{"formula": "initially clean Ru(101̄0) after adsorption of 8.7 N atoms per nm²", "case": "surface unit cell of 0.92 nm²", "xc": "r2SCAN+rVV10", "remark": "r2SCAN+rVV10's magnetism here may be an artefact", "number of back bonds broken in the simulation cell": 0}
{"formula": "α-cristobalite SiO₂(101) surface with 4.9 single silanol groups per nm²", "case": "Br atom (bonded to In; accepting an H bond from O; one of 3 alike) of intact adsorbed InBr3, areal coverage of 0.61 per square nanometer", "xc": "r2SCAN+rVV10", "bromine–indium bond length [angstrom]": 2.49, "H···acceptor distance of the hydrogen bond accepted from O [angstrom]": 2.42, "z coordinate relative to the highest non-hydrogen atom of the slab without adsorbate [angstrom]": 2.5}
{"formula": "V_Ga near the interface of Si₃N₄ on the polar faces of Al₀.₂₅Ga₀.₇₅N", "case": "5.8 Å into the Al₀.₂₅Ga₀.₇₅N from interface 1, the metal face, (0001), of Al₀.₂₅Ga₀.₇₅N against Si₃N₄, site bonded to 4 N", "xc": "HSE06", "remark": "one site in one model; this method missed its lab check", "Fermi level above the amorphous Si₃N₄ VBM at which charge states -1 and -2 have equal formation energy [eV]": 1.21, "trap depth below the conduction band of amorphous Si₃N₄, -1/-2 transition [eV]": 3.23, "E(-2/-3) − EV, with EV of Al₀.₂₅Ga₀.₇₅N [eV]": 2.42, "distance below the Al₀.₂₅Ga₀.₇₅N CBM of the Fermi level at which charge states -2 and -3 have equal formation energy [eV]": 1.30, "Fermi level above the amorphous Si₃N₄ VBM at which charge states -2 and -3 have equal formation energy [eV]": 1.59, "trap depth below the conduction band of amorphous Si₃N₄, -2/-3 transition [eV]": 2.85}
{"formula": "one C atom on free-standing graphene with a divacancy whose 4 rim atoms are replaced by N and O in turn", "case": "translocation transition state", "xc": "r2SCAN+rVV10", "remark": "changing places with one of the sheet's atoms may be far easier", "ω_max of the guest (harmonic, fixed sheet) [cm^-1]": 1067, "harmonic vib. freq. of the guest (2nd highest, frozen host) [cm^-1]": 657, "harmonic vibrational frequency of the guest, 3rd highest, sheet atoms fixed, negative = imaginary [cm^-1]": -195}
{"formula": "Pd_3/θ-TaN(0001) with 1 ML NH occupying the next N sites", "case": "without surface reaction", "xc": "PBEsol", "remark": "the same calculation in r2SCAN+rVV10 missed its lab check; an idealized termination; the flat form isn't level", "flat-lying to heaped or upright conversion energy [eV]": -0.34}
{"formula": "amorphous oxide with a metal composition of In:Ga:Zn = 2:1:2", "case": "O atom (bonded to 3 Ga; to 1 In and 2 Ga without the defect; 3.75 Å from the defect) at interstitial H (charge -1; as a hydroxyl; nearest metals Ga at 2.3 Å, Zn at 2.4 Å, In at 2.9 Å, Zn at 3.1 Å and In at 3.3 Å)", "xc": "LAK on r2SCAN geometries", "remark": "such values missed their lab check; a learned potential made the glass; the structure isn't a minimum in HSE06; metals trap two of the electrons, and in HSE06 such forms are almost never as stable as charge +1; includes a lasting rearrangement of the glass", "oxygen-17 quadrupolar coupling C_Q [MHz]": 5.94}
{"formula": "bare ZnO(101̄0) in the wurtzite structure", "case": "ordered monolayer of the phosphonic acid C6H7O3P (R-PO(OH)2 → RPO3H* + H*, R = phenyl, H* on a surface anion), coverage 2.39 molecules nm⁻², 2 per surface cell", "xc": "rev-vdW-DF2", "remark": "this kind of calculation missed its lab check; protons moved, so the layer isn't quite the equation's product", "coating thickness t (highest atom of the surface before coating to highest atom of the monolayer, H ignored) [angstrom]": 5.8}
{"formula": "monoclinic HfO₂(1̄11) fluorinated to 18.3 F atoms/nm²", "case": "N atom (bonded to H, N and C) of intact adsorbed benzotriazole, areal coverage of 0.76 per square nanometer", "xc": "HSE06 ΔSCF on r2SCAN+rVV10 geometries", "remark": "its lab check passed, but had no case like this; the surface is metastable, as it has a lower form; a bond of the surface opens", "N 1s BE (vs. E_vac of the adsorbate-free surface, one-point calibration to experiment) [eV]": 408.59}
{"formula": "polar o-ZrO₂ with 12.5% of the cations replaced by Ce", "case": "(001) epitaxial film, 0% biaxial strain, alloy modeled by one Zr₂₈Ce₄O₆₄ SQS, polarization reversal of 32 formula units along the lowest path found without constraints", "xc": "HSE06 on r2SCAN+rVV10 geometries", "remark": "not checked against measurements", "polarization switching barrier [meV per formula unit]": 23.0}
{"formula": "ordered Hf₀.₅Zr₀.₅O₂", "sg": "Pc", "case": "V_O-Ga_Hf, O site, CN = 2 Hf + 1 Zr, ⟨d⟩ = 2.11 Å, M = 0 μB (q = +1) and 1 μB (q = 0), metastable geometry for q = +1", "xc": "HSE06", "remark": "one charge is never the lowest (negative U); the host also self-traps holes; such values missed their lab check", "0 K emission peak width (FWHM) for capture of a VBM hole by the 0 charge state [eV]": 0.55}
{"formula": "gas-phase formation of InH₂(CH₃) and CH₄ from InH(CH₃)₂ and H₂ by protonolysis", "xc": "transition-state theory with Eckart tunneling on CCSD(T)//ωB97X-D3(BJ)", "remark": "the same calculation in ωB97M-V missed its lab check on rates; its basis overbinds saddles with such heavy atoms, so the barrier is probably too low", "log10 of the high-pressure-limit rate constant (cm³ molecule⁻¹ s⁻¹) at 100 °C": -31.5, "log10 of the high-pressure-limit rate constant (cm³ molecule⁻¹ s⁻¹) at 200 °C": -27.6, "log10 of the high-pressure-limit rate constant (cm³ molecule⁻¹ s⁻¹) at 300 °C": -24.9, "log10 of the high-pressure-limit rate constant (cm³ molecule⁻¹ s⁻¹) at 400 °C": -23.0}
{"formula": "monoclinic Ga₂O₃", "case": "Be_Ga, charge +1, spin 1, on the Ga site with 4 O at a mean 1.84 Å, about C1 symmetry, nucleus: O with 1 Be at 1.79 Å and 2 Ga at 2.15 to 2.18 Å, with the most spin", "xc": "HSE06", "remark": "a lower, rearranged state exists", "atomic p spin population ρp (PAW sphere) [electrons]": 0.736}
{"formula": "CF₃CHO* dissociation to CF₃CO* + H* on N/Ir(111) with 3.9 N atoms/nm²", "case": "1.03 nm² surface supercell", "xc": "optB88-vdW//rev-vdW-DF2", "remark": "the same calculation in rev-vdW-DF2 missed its lab check on clean surfaces' barriers", "activation barrier relative to the adsorbed reactant [eV]": 0.22, "activation barrier for the back reaction starting from separately adsorbed products [eV]": 0.68}
{"formula": "4H-SiC slab with SiO₂-covered polar surfaces", "case": "C atom (bonded to 4 Si at 1.86 to 1.91 Å; 3.1 Å from the defect's centre; 3.8 Å into the 4H-SiC from the interface at the Si face (0001) of 4H-SiC) at a C vacancy (charge +2; 6.4 Å into the 4H-SiC from the interface at the Si face (0001) of 4H-SiC) in a stack", "xc": "r2SCAN ΔSCF on HSE06 geometries", "remark": "atoms' shifts narrowly missed their lab check; one small model of the interface", "ΔBE(C 1s) vs. the interior average of defect-free 4H-SiC [eV]": 0.91}
{"formula": "the aqueous cleavage of the Ge-Si bond of GeH(OH)2-SiH3 (a cluster model of SiGe) by HF2⁻ with NH4⁺", "case": "3 further explicit waters, etchant at 1 mol/L, its parts already together, associative path", "xc": "LC-ωPBE-D3(BJ)/SMD//B3LYP-D4", "remark": "this method missed its lab check", "reactant-complex free energy at 25 °C, referenced to the free reactants [kJ/mol]": 18.1, "relative Gibbs energy of intermediate 1 (adduct, 25 °C, separated reactants = 0) [kJ/mol]": 36.8, "ΔG(isolated reactants → transition state 2) for cleavage of the Ge–Si bond at 25 °C [kJ/mol]": 168.1, "relative free energy of the bond-cleaved second intermediate bearing a new group on its center (25 °C, sum of isolated reactants set to zero) [kJ/mol]": 153.6, "relative free energy of TS3 (2 H transfers, 25 °C, isolated reactants = 0) [kJ/mol]": 152.8, "G(product complex) − G(separated reactants) at 25 °C [kJ/mol]": -18.2}
{"formula": "amorphous oxide with a metal composition of In:Ga:Zn = 1:4:1", "case": "O atom (bonded to 1 In, 1 Ga and 1 Zn; 3.38 Å from the defect) at interstitial H (charge -1; as a hydroxyl; nearest metals Ga at 2.5 Å, In at 2.7 Å, In at 2.8 Å, In at 3.2 Å and Ga at 3.2 Å)", "xc": "r2SCAN", "remark": "such values missed their lab check; a learned potential made the glass; metals trap two of the electrons, and in HSE06 such forms are almost never as stable as charge +1", "oxygen-17 quadrupolar coupling C_Q [MHz]": 4.79, "EFG asymmetry parameter η": 0.35}